cubic CdTe in F-43m, No. 216, H_i at the Cd-terminated core of the 30° Shockley partial, Burgers vector 1/6⟨112⟩, line along ⟨110⟩, glide plane (111), core structure: glide set, unreconstructed, one defect per 18.5 Å of line / DFT (r2SCAN) / distance between hydrogen and its closest atom in the bulk, charge +1 1.67 Å / Löwdin charge of H in the bulk, charge state +1 -0.06 e
cubic GaAs in F-43m, No. 216, interstitial H at the As core of the 60° perfect dislocation, Burgers vector 1/2⟨110⟩, line along ⟨110⟩, glide plane (111), core structure: glide set, with a 5/7 ring and a single period, one defect per 16.0 Å of line / DFT (r2SCAN) / distance between hydrogen and its closest atom in the bulk, charge +1 1.54 Å / Löwdin charge of H in the bulk, charge state +1 -0.03 e